We ran transition-state theory on ωB97M-V//r2SCAN+rVV10 on (cyclopentadienyl)tris(dimethylamido)hafnium adsorbed on a full inhibitor layer of butylphosphonic acid (bound by BuPO3H2 + OH* → PC4H10O3* + H2O; 3.4 per nm²), less one molecule per cell, on amorphous SiO2 with 4.1 OH per nm² (1.45 nm² cell) (remark: not checked against measurements; one patch of a glass that a learned potential made; the slab has a lower form; with estimated vibrations) and found that its activation energy of non-dissociative desorption at 250 °C (Arrhenius) is 1.09 eV, its log10 of the molecular desorption rate constant in s⁻¹ at 150 °C is 6.1, its log10 of the molecular desorption rate constant in s⁻¹ at 250 °C is 8.6 and its log10 of the molecular desorption rate constant in s⁻¹ at 350 °C is 10.3.